Calculated properties

[rev-vdW-DF2] cyclo[CH(O)CHCHCHCH](ads) on Ir(211): shortest O–Ir bond length between adsorbate and surface = 2.00 Å, shortest C–Ir bond length between adsorbate and surface = 2.13 Å, d(O–C) in the adsorbate = 1.41 Å, maximum C-C bond length within the adsorbate = 1.54 Å